Calculated properties

Crystal, System, Functional, Remark, Oxygen-17 quadrupolar coupling C_Q [MHz]
amorphous InGaZnO4 cooled from the melt at 270 K/ps, "O atom (bonded to 1 In, 1 Ga and 1 Zn; 3.52 Å from the defect) at an O vacancy (charge 0; the missing O was bonded to 2 In and 1 Zn; nearest metals Zn at 1.7 Å, In at 1.8 Å, In at 2.3 Å, Ga at 3.2 Å and Ga at 3.2 Å)", HSE06 on r2SCAN geometries, such values missed their lab check; a learned potential made the glass, 5.59